Simulation summary

formula & system & method & remark & H incorporation energy per atom in the vacancy, referenced to H$_2$ gas, charge 0 when empty and +1 when filled, Fermi level at the CBM (negative is favorable) [eV] \\
\hline
substitutional H on an O site in amorphous indium silicon oxide (In/Si = 14/1) & avg. over sites & HSE06 (relaxed in HSE06) & a learned potential made the glass; not checked against measurements; only 6 of 12 sites gave a value & -0.52 \\